First-principles data

## GeSSe, 2D sheet
HSE results
remark: doubtful
IP: 6.2 eV

## ZnI2, sheet
PBEsol+D3(BJ)+SOC results
IP: 5.7 eV

## BiSbSTe₂, 2D sheet, strained -0.5% along both in-plane axes
TPSS results
IP: 5.2 eV

## ZrTiS6, sheet, +4.5% biaxial strain in its plane
GGA-PBEsol results
remark: doubtful
IP: 5.9 eV

## germanium monoselenide, 2D sheet
HSE results
IP: 4.8 eV

## GaFeO₂Br₂, 2D sheet, at the lattice parameters of FeGaO₂Cl₂
DFT-LDA results
remark: doubtful
IP: 6.3 eV

## SnGeSb₄S₈, 2D sheet
GGA-PBE results
remark: doubtful
IP: 6.0 eV

## PbCdO₂, 2D sheet, strained -2% along both in-plane axes
GGA-PBEsol results
remark: doubtful
IP: 4.0 eV

## SnGeSSe, 2D sheet
LAK results
remark: doubtful
IP: 4.7 eV

## CrPSe₄, 2D sheet, at the lattice parameters of CrPS₄
GGA-PBE results
IP: 5.0 eV

## SnS, sheet, +0.75% biaxial strain in its plane
HSE03 results
IP: 4.7 eV

## La₂GeBr₂, 2D sheet
r²SCAN results
IP: 4.9 eV

## ZrHfN₂Br₂, 2D sheet, in-plane uniaxial ε = +1.5%, ⊥ shortest lattice translation
GGA-PBE results
IP: 6.1 eV

## PtZrS₂Se₂, 2D sheet
GGA-PBEsol results
remark: doubtful
IP: 5.6 eV

## Sb₂Se₂Te, 2D sheet
r²SCAN results
remark: doubtful
IP: 5.6 eV

## SnSiO3, sheet
HSE06@PBE results
IP: 6.3 eV

## AgP₂BiSe₆, 2D sheet, strained +1.5% along both in-plane axes
revPBE+D3(BJ) results
IP: 5.6 eV

## Bi₄SeTe₅, 2D sheet
HSE06@PBE results
remark: doubtful: the k-points may have missed a band edge, or a crossing of bands
IP: 5.6 eV

## MoWO₆, 2D sheet
r²SCAN results
remark: doubtful
IP: 9.1 eV

## PtSnSe₄, 2D sheet, strained +1% along both in-plane axes
r²SCAN results
IP: 5.9 eV

## Mg2SnSe6Te, sheet
r2SCAN+D3(BJ) results
IP: 5.8 eV

## CdSeMoO₆, 2D sheet, strained -1.5% along both in-plane axes
GGA-PBEsol results
IP: 8.5 eV

## germanium monotelluride, 2D sheet
r²SCAN results
IP: 4.3 eV

## BiSbTe₃, 2D sheet, strained -1.5% along both in-plane axes
PBE+D3(BJ) results
IP: 5.0 eV

## PtSnS₄, 2D sheet
optB88-vdW results
IP: 6.2 eV

## BiSb3Se4Te2, sheet, -0.8% biaxial strain in its plane
HSE06@PBE results
IP: 5.8 eV

## molybdenum(IV) sulfide, 2D sheet, at the lattice parameters of MoSe₂
HSE06@PBE results
remark: doubtful: the step to a band edge, which was taken from another method's bands, may not hold here
IP: 5.9 eV

## GaInAl₂TeSe₃, 2D sheet, strained -2% along both in-plane axes
PBE0@PBE results
remark: doubtful
IP: 6.3 eV

## GePH₆F, 2D sheet
GGA-PBEsol results
remark: doubtful
IP: 7.2 eV

## GeSb₂Se₂Te₂, 2D sheet
GGA-PBEsol results
remark: doubtful
IP: 5.7 eV

## LaOBiS₂, 2D sheet, strained +1.6% along both in-plane axes
RPBE results
IP: 5.2 eV

## MoWTe₄, 2D sheet
PBE0@PBE results
IP: 5.3 eV